{"compound": "hexagonal La3AuGa3Ge2", "space_group": "P-62m", "method": "r2SCAN", "unit-cell edge length a [Å]": 7.393, "cell parameter along the c axis [Å]": 4.422, "ρ [g/cm³]": 7.679, "mean nearest-neighbour distance [Å]": 2.904, "shortest interatomic distance [Å]": 2.798}